First-principles data

Crystal, Case, Functional, Remark, Stable charge with the Fermi level at the VBM of Si0.25Ge0.75 [e], Stable charge with the Fermi level at the CBM of Si0.25Ge0.75 [e]
ordinary Si-Si bond with an additional fluorine atom close to the interface between SiO2 and fully relaxed Si0.25Ge0.75(001), "in the Si0.25Ge0.75, 0.7 Å away from interface 2", HISS, one site in one model; shallow levels aren't counted; the passivant doesn't stay bonded at the defect; the defect moves or rebonds away from this site, 1, -1